First-principles data

compound  symmetry  functional  result
germanium  -  GW (G0W0@r2SCAN)  theoretical smallest valence-to-conduction band separation at the same k-point 0.77 eV; Z_VBM 0.76; Z_CBM 0.76; theoretical SOC-corrected band gap 0.68 eV; theoretical min. direct gap (incl. SOC) 0.68 eV
KZnPd2F8  P-1  HSE06  theoretical smallest valence-to-conduction band separation at the same k-point 0.65 eV